SnZn2GeAs4 (space group I-4) / r2SCAN / heat of formation -0.24 eV atom⁻¹
GaGe6Sb (space group I-42m) / r2SCAN / heat of formation 0.01 eV atom⁻¹
VF4 (space group Pmna) / r²SCAN+U+rVV10 / heat of formation -2.97 eV atom⁻¹; vs observed: VF4 (hexagonal): formation enthalpy = -1403.3 kJ/mol, or -2.9088 eV/atom (298 K)
In4LiSe5 (space group R-3m) / r2SCAN / heat of formation -0.73 eV atom⁻¹
Al2ZnMo (space group I4/mmm) / r2SCAN / heat of formation -0.30 eV atom⁻¹
PaB12 (space group Fm-3m) / r2SCAN / heat of formation -0.30 eV atom⁻¹
Ruddlesden-Popper barium orthostannate (space group I4/mmm) / HSE06 / heat of formation -2.40 eV atom⁻¹
CdSb2Se2S2 (space group Pnma) / r²SCAN+D4 / heat of formation -0.42 eV atom⁻¹
Ba5Pd4S2 (space group Immm) / PBEsol / heat of formation -1.06 eV atom⁻¹
AlCo4LiO8 (space group F-43m) / r²SCAN+U / heat of formation -1.76 eV atom⁻¹
BeP (space group Pbca) / r²SCANh / heat of formation -0.26 eV atom⁻¹
TmOI (space group P4/nmm) / r²SCAN+rVV10 / heat of formation -3.10 eV atom⁻¹
Al2ZnNi3 (space group P4/mmm) / r2SCAN / heat of formation -0.54 eV atom⁻¹
CdSb2Br2 (space group R-3m) / r²SCAN+D4 / heat of formation -0.60 eV atom⁻¹
PoS2 (space group R-3m) / r²SCAN+D4 / heat of formation -0.07 eV atom⁻¹
Si13As9 (space group P2/m) / r2SCAN / heat of formation -0.07 eV atom⁻¹
Cu2GaAl3 (space group P-4m2) / r2SCAN / heat of formation -0.19 eV atom⁻¹
RuP (ruthenium monophosphide) (space group P-1) / r2SCAN / heat of formation -0.63 eV atom⁻¹
Y2Mo3O12 (yttrium molybdate) (space group P-1) / r2SCAN / heat of formation -2.72 eV atom⁻¹
HfSi2 (hafnium disilicide) (space group Fddd) / r2SCAN / heat of formation -0.48 eV atom⁻¹
PaInO3 (space group R3m), no spin / r²SCANh / heat of formation -2.87 eV atom⁻¹
PtTl2As4Se8 (space group P-1) / r²SCAN+rVV10 / heat of formation -0.24 eV atom⁻¹
BeMgGeO4 (space group Pnma) / HSE06 / heat of formation -2.38 eV atom⁻¹
Bi2Ca3SrO2 (space group Fmm2) / rev-vdW-DF2 / heat of formation -1.92 eV atom⁻¹